DFT results

With r2SCAN meta-GGA, we obtain for substitutional S on the Se site (next to 4 Zn) in Zn2CdSe2Te in Cm (1 out of 12) a length of lattice vector a of 13.88 angstrom, a b lattice parameter of 4.205 angstrom, a lattice parameter c of 11.98 angstrom, a doped-site bond distance d_avg, averaged over the 4 nearest neighbours of 2.392 angstrom and a change in cell volume per atom of -0.791 %.
With DFT (PBEsol), we obtain for neutral Ge on the Al site in AlAgBaGe2 in I-4m2 (25-site supercell, all Δμ = 0 relative to the elemental phases) a ΔEf of 0.41 eV.